According to DFT-HSE06, the (001) facet of CoTi [Cmcm, no. 63] (6.0 Å slab) (remark: doubtful: it includes the strain energy of another functional's geometry) has a surface energy of 2.6 J/m². At the PBEsol+DMFT level, a (10-11) surface slab of In2Ti3 (approx. thickness: 8 Å, orientation: {411} (parent cubic basis), substitution: Al for outermost In) shows a theoretical band gap of 0.0 eV. At the PBEsol+D3(BJ) level, the Sb_Te defect (4-fold site) in AuInTe2 [P21, no. 4] (1 of 16 replaced) shows a theoretical gap between filled and empty levels of 0.000 eV. At the DFT-r2SCAN level, the (11-20) facet of AuMn2N [R-3m, no. 166] (8.6 Å slab) shows a magnetic moment of 1.5 μB per atom.